* the gas-phase dissociative electron attachment e⁻ + SFBr → SBr + F⁻: r2SCAN-D4//ωB97X-D3(BJ) (remark: not checked against measurements) 0 K thermochemical threshold energy 0.12 eV
* alpha-Al2O3 in R-3c, interstitial Ni, in its lowest form at each charge: DD-r2SCAN (remark: the supercell may bias an open shell's anisotropy; not checked against measurements) strain derivative of the defect formation energy, dE_f/dε, for biaxial tension in the (001) plane, q = +2, EF at the VBM 31 meV/%, formation energy strain slope, uniaxial tension ∥ [100], q = +2, EF − E_VBM = 0 11 meV/%
* e + NiHCl → Cl + NiH+ + 2e (dissociative ionization, gas phase): PBE0-D3(BJ)//ωB97X-D3(BJ) (remark: not checked against measurements) 0 K thermochemical threshold energy 11.97 eV
* aluminum nitride in No. 186, Cd_Al at the inversion domain boundary with the IDB* structure on the (10-10) plane, in the q = -1 charge state: DFT-r2SCAN (remark: not checked against measurements) segregation energy at the site closest to the fault plane (negative = bound) -0.008 eV, E_seg at the most stable site near the fault, negative for binding -0.047 eV
* fcc Rh(001) / 4 atomic planes of rock-salt TiN(001) / fcc Rh(001) junction, bottom-up layer order, 5:4:5 surface meshes in the common cell, largest strain 0.3%, in-plane misorientation of close-packed rows 27° between layers 1 and 2 and 27° between layers 2 and 3: LAK + Landauer transport (remark: the same calculation in r2SCAN missed its lab check on sharp joins of pure metals; an idealized interface) specific resistance 2.71 fΩ m², electron reflection coefficient R (mean) 86.6 %, ballistic Landauer conductance per unit area 0.3201 ×10¹⁵ S/m²
* bare W(110), Al atom (in C2H6Al; bonded to 2 C, and to 4 W of the surface) of reacted AlMe2Cl (split into C2H6Al (on W) and Cl (on W)), coverage 0.88 per nm²: r2SCAN ΔSCF on r2SCAN+rVV10 geometries (remark: its lab check passed, but had no case like this; its calibration, in a metal, may not carry over; other products may be lower) Al 2p3/2 BE (vs. EF, one-point calibration to experiment) 72.23 eV
* a-InGaZnO (In:Ga:Zn = 3:1:2), O atom (bonded to 1 In, 1 Ga and 2 Zn; 3.93 Å from the defect) at an O vacancy (charge +2; the missing O was bonded to 1 In, 2 Ga and 1 Zn; nearest metals Zn at 2.0 Å, In at 2.1 Å, Ga at 2.2 Å, Ga at 2.3 Å and In at 3.7 Å): LAK on r2SCAN geometries (remark: such values missed their lab check; a learned potential made the glass; includes a lasting rearrangement of the glass) ¹⁷O quadrupole coupling constant (C_Q) -2.12 MHz
* freestanding (101)-oriented HfO2 thin film 8 cation layers thick, cut from the ferroelectric orthorhombic Pca2_1 phase, polar axis c, with 1 × (3 O replaced by 2 N) on each face per 36 Å² cell, faces named by its polarization as cut: r2SCAN+rVV10 (remark: not checked against measurements; the film left that phase as it relaxed, and what it became depends on the search) mean bond length of N bound to 4 cations (inside the film) 2.14 Å, mean Bader charge of N bound to 4 cations (inside the film) -1.67 e
* TiN in Fm-3m, Co migration by the interstitial mechanism: optB86b-vdW on r2SCAN geometries (remark: not checked against measurements) migration barrier in all three dimensions 1.06 eV, solution energy at the highest saddle point, relative to bulk Co 6.93 eV
* Al (fcc) sigma-3 (112)[1-10] symmetric tilt grain boundary containing Ti, areal solute density 1/0.78 nm⁻²: DFT-r2SCAN (remark: this method missed its lab check; may depend on the cell's size) segregation energy at the preferred site with respect to the substitutional position in bulk Al (negative = exothermic) -0.19 eV
* Si2H6* on Si-terminated Mo3Si(110): optB88-vdW//rev-vdW-DF2 (remark: the same calculation in rev-vdW-DF2 missed its lab check on binding energies; an adsorbate has partly split) ΔG_ads (harmonic approximation, 200 °C, 10 Pa) -0.20 eV, ΔG_ads (harmonic approximation, 300 °C, 10 Pa) 0.08 eV, ΔG_ads (harmonic approximation, 400 °C, 10 Pa) 0.35 eV
* the gas-phase reaction Ta(OtBu)5 + NH3 → Ta(NH2)(OtBu)4 + tBuOH: transition-state theory on PBE0-D3(BJ) (remark: not checked against measurements; the saddle lies below the separated products; the barrier from the reactants' complex may be much higher) log10 of the pseudo-first-order rate constant in s⁻¹ at 100 Pa of co-reactant and 200 °C -0.1, log10 of the pseudo-first-order rate constant in s⁻¹ at 100 Pa of co-reactant and 300 °C 0.2, log10 of the pseudo-first-order rate constant in s⁻¹ at 100 Pa of co-reactant and 400 °C 0.4
* Ba-doped polar orthorhombic Hf0.5Zr0.5O2 (Pca2₁) with Ba on 3.12% of cation sites and charge-compensating vacancies on 1.56% of O sites, (001) film, 0% epitaxial strain, one Zr16Hf15BaO63 SQS supercell: DFT-PBEsol (remark: not checked against measurements) a lattice parameter 5.262 Å, unit-cell dimension along the b axis 5.037 Å, unit-cell edge c 5.084 Å
* Sn on In's site with added H near the interface of amorphous Al2O3 on bixbyite In2O3(001), 0.9 Å into the bixbyite In2O3 from interface 1: DFT-HSE06 (remark: one site in one model; not checked against measurements) binding energy (positive if bound) relative to interstitial H 7.3 Å into the bixbyite In2O3 (Fermi level at the VBM of bixbyite In2O3) 0.06 eV, binding energy (positive if bound) relative to interstitial H 7.3 Å into the bixbyite In2O3 (Fermi level at mid-gap of bixbyite In2O3) 0.06 eV, binding energy (positive if bound) relative to interstitial H 7.3 Å into the bixbyite In2O3 (Fermi level at the CBM of bixbyite In2O3) 0.06 eV
* intermediate in the aqueous cleavage of the Si-H bond of SiHF2-H by HF, 3 further explicit waters, etchant at 1 mol/L, associative path; at this point: adduct: B3LYP-D4/C-PCM Si–H distance to the leaving group 1.478 Å
* C54 TiSi2 (101) twin boundary with interstitial boron, coverage of 2.49 solute atoms per nm², with c the longest axis and a the shortest: r2SCAN + Landauer transport (remark: this method missed its lab check on pure metals' clean boundaries; the solute hardly binds there; the solute's site lies off the boundary plane; may not be converged) segregation-induced change in GB specific resistance 0.651 fΩ m², specific resistance 1.63 fΩ m², electron reflection coefficient R (mean) 51.2 %, ballistic Landauer conductance per unit area 0.3138 ×10¹⁵ S/m²